First-principles data

A neutral interstitial N atom in Pd5CdP (P4/mmm) (28-atom supercell) was studied in r2SCAN, where its largest displacement magnitude among host-lattice atoms equals 0.567 Å.

Br substituting for Cl in a sheet of SbSeCl (1 in 12) was studied in MS1 (remark: doubtful), where its ionization potential equals 5.89 eV.

Within PBEsol, Al5AsTe4 (Immm) is found to have a volumetric mass density of 5.227 g/cm^3, an average nearest-neighbor distance ⟨dNN⟩ of 2.777 Å, a length of lattice vector a of 3.975 Å, a lattice parameter b of 5.675 Å, a unit-cell parameter c of 20.28 Å and a mean interatomic distance between tellurium and its 6 nearest neighbouring atoms of 2.880 Å.

The (110) surface of Rh2ZnGe (P4/mmm) (8.5 Å film) was studied in HSEsol (remark: doubtful), where its electronic DOS in a window of about ±0.2 eV centered on the Fermi energy equals 0.314 states/eV per atom.

Cu3SbTe4 (Pmn21) was studied in r2SCAN, where its electronic DOS in a window of about ±0.4 eV centered on the Fermi energy equals 0.381 states/eV per atom.

Within PBEsol, Cr at the vanadium position in V2CS (P63/mmc) (1 out of 16) (remark: doubtful) is found to have a total spin magnetic moment of the cell of 1.032 μB.

SrCa2PdAl3Ge2 (Amm2) was studied in MACE-MPA-0 (machine-learned potential), where its mean atomic volume equals 21.8 Å³/atom.

Within optB88-vdW, Ga substituting for Sn in LaIr2SnSb (Cmme) (1 in 6) (remark: doubtful: it includes the strain energy of another functional's geometry) is found to have a ΔE_sub of -0.58 eV.

Within r2SCAN, BiSbOS2 (Cm) (remark: doubtful) is found to have a directionally averaged hole effective mass (harmonic mean) of 0.940 m_0.

Within rev-vdW-DF2, Ti3TeSe2 (C2/m) (remark: doubtful: it relaxed to a cell whose proportions differ from the given one's by over 8%) is found to have a mean atomic volume of 19.9 Å³/atom.

Within r2SCAN+rVV10, a sheet of Pt2SSe2Te (P21) (number of layers: 2) is found to have a cleavage energy Ecl of 0.42 J/m^2.

TiPtS2Te2 (P1) was studied in optB88-vdW, where its electronic DOS in a window of about ±0.4 eV centered on the Fermi energy equals 0.276 states/eV per atom.

Y3ZrIr8 (Cm) was studied in LDA (remark: doubtful: the average over energy may be far from the value at the Fermi level itself, and can even change the other way), where its electronic DOS in a window of about ±0.4 eV centered on the Fermi energy equals 0.742 states/eV per atom.

A (100) slab of Ti3Ga (Pmmn) (9.2 Å thick film) was studied in CHGNet 0.3.0 (machine-learned potential), where its surface energy γ equals 1.08 J/m^2.

Within r2SCAN, Mn substituting for W in WAs2 (C2/m) (1 in 12) is found to have a ΔE_sub of -0.28 eV.

Within PBEsol, Sc4RuCu2Ga (R-3m) is found to have a C33 of 198.3 GPa, a C44 of 46.54 GPa, a VRH Poisson's ratio of 0.299, a speed of sound (longitudinal, polycrystalline) of 5.431 km/s, a speed of sound (shear waves, polycrystal) of 2.909 km/s and a Debye temperature from elastic constants of 377.7 K.

The (11-20) surface of InAl3PAs3 (P3m1) (10.1 Å film) was studied in r2SCAN, where its ionization potential equals 5.48 eV.

Within HSE06, a (10-10) slab of Sc3IrGa5 (P-62m) (5.7 Å thick film) (remark: doubtful: it includes the strain energy of another functional's geometry) is found to have a surface energy γ of 1.64 J/m^2.

Within PBEsol, a (100) slab of Cs3TaO4 (I-42m) (15.3 Å thick film) is found to have a surface energy γ of 0.29 J/m^2.

I at the Te position (6-fold site) in a sheet of GdTe3 (1 out of 24) was studied in HSE06 (remark: doubtful), where its electron work function equals 4.99 eV.

As at the Sn position (site 2 of 2) in Ca9Sn3O2 (P-3m1) (1 out of 6) was studied in PET-OMat-S+D3(BJ) (machine-learned potential), where its ΔE_sub equals -0.02 eV.

A sheet of Li2SeI6 (R-3) (layer number N = 1) was studied in r2SCAN+D4, where its CBM depth below vacuum equals 4.53 eV.

Within HSE06, Hf at the Zr position (next to 2 In and 10 Zr) in Zr5In (P-62m) (1 out of 30) is found to have an electronic DOS in a window of about ±0.4 eV centered on the Fermi energy of 0.630 states/eV per atom.

The neutral S self-interstitial in TaSn4S7Se3 (P3m1) (45-atom supercell, referenced to the pure elements) was studied in rVV10, where its E_f equals 1.17 eV.

SrPdP (Amm2) was studied in PBEsol, where its formation energy from the elements equals -1.04 eV atom⁻¹.

Ta3W2Mo (Pm) was studied in optB88-vdW, where its electronic DOS in a window of about ±0.4 eV centered on the Fermi energy equals 0.750 states/eV per atom.

Within HSE06, Lu substituting for Sr in Sr2MgTeO6 (C2/m) (1 in 6) (remark: doubtful: it includes the strain energy of another functional's geometry) is found to have a ΔE_sub of 0.95 eV.

Rh at the Ge position in stannite Cu2ZnGeTe4 (1 out of 5) was studied in PET-MAD-S 1.6 (machine-learned potential), where its ΔE_sub equals 0.78 eV.

Within HSE06, the (010) surface of Ba3MoO6 (C2/m) (12.1 Å film) (remark: doubtful: the cells may differ in a second way, such as a distortion that only some of them made, so their differences needn't come from the stated change) is found to have a CBM depth below vacuum of 1.63 eV.

Sb substituting for Al in Pt3Al (I4/mcm) (1 in 8) was studied in r2SCAN, where its electronic DOS in a window of about ±0.4 eV centered on the Fermi energy equals 0.463 states/eV per atom.

Br at the Se position (next to 3 Mg and 1 Zn) in MgCd2ZnSe4 (P3m1) (1 out of 16) was studied in HSE06, where its calculated width of the largest electronic gap close to EF equals 1.667 eV and its calculated ε(lowest unoccupied) − ε(highest occupied) equals 0.000 eV.

A neutral vacancy on the Ba sublattice (6-fold site) in 6H hexagonal perovskite Ba3SrTa2O9 (30-atom supercell) was studied in HSE06 (remark: doubtful), where its total spin magnetic moment of the cell equals 2 μB.